Computed values

Formula	Space group	System	Functional	Remark	Work function φ [eV]
CaYIr	F-43m	(110)-oriented surface, 21.4 Å thick layer	TASK	doubtful	2.38
InCrS3	-	antimony on the sulfur site (next to 1 Cr and 2 In) in a sheet, 1 in every 12 substituted	LDA+U	doubtful	5.92
Ta3Cu2Al3	P3m1	(11-20)-oriented surface, 10.9 Å thick layer	r2SCAN meta-GGA	-	4.41
HfV2P	Cmcm	(110) surface, 12.6 Å film	r2SCAN meta-GGA	-	3.84
CrPd3Au	C2/c	(001)-oriented surface, 9.0 Å thick layer	HSE06 hybrid DFT	not the ground state	4.83
Ru2Co2NiAl5	Amm2	(010) surface, 4.1 Å film	DFT (PBEsol)	-	4.69
LaPtGa2Al	Imm2	(100)-oriented surface, 8.5 Å thick layer	r2SCAN+SOC	-	3.91
MgPd5Zn2	I4/mmm	(100)-oriented surface, 10.2 Å thick layer	r2SCAN meta-GGA	-	4.49
UBC	Cmcm	(100) surface, 3.6 Å film	r2SCAN meta-GGA	-	3.09
PtAg2	P2/m	(100) surface, 13.9 Å film	MS-B86bl	-	4.67
NbCoNiAl	F-43m	(110)-oriented surface, 8.3 Å thick layer	DFT (PBEsol)	-	4.38
ZnIn5Ga4	C2/m	(100)-oriented surface, 8.4 Å thick layer	r2SCAN+D3(BJ)-ATM	-	4.07
Sr2La4Sn3O2	I4/mmm	(101)-oriented surface, 14.5 Å thick layer	r2SCAN+rVV10	-	2.58
Hf3RuCu2	P4/mmm	(101)-oriented surface, 9.1 Å thick layer	DFT (PBEsol)	-	4.04
Sc2Pt2Ga3Al	Cm	(010) surface, 10.5 Å film	optB88-vdW	-	4.65
Pd5AuIn6	P2/m	(001) surface, 14.0 Å film	DFT (PBEsol)	-	4.55
YNbSn	P4/nmm	(100)-oriented surface, 8.3 Å thick layer	r2SCAN+rVV10	-	3.82
Hf3RhS6	R-3	(11-20)-oriented surface, 9.1 Å thick layer	HSE06 hybrid DFT	-	4.94
Zr3MnAl3Si2	P-62m	(10-10) surface, 11.4 Å film	DFT (PBEsol)	-	3.72
FeZn	P4/mmm	(110)-oriented surface, 7.1 Å thick layer	DFT (PBEsol)	-	4.42
HfTiNbSn	P4mm	(110) surface, 12.3 Å film	HSE06 hybrid DFT	-	4.45
Ti5Te	Cmmm	(100)-oriented surface, 6.0 Å thick layer	DFT (PBEsol)	-	3.90
ZrTiC	C2/m	(110) surface, 12.2 Å film	DFT (PBEsol)	-	3.10
NiAu	-	film, in (001) orientation,, approximately 14 Å thick	MS0	doubtful	4.99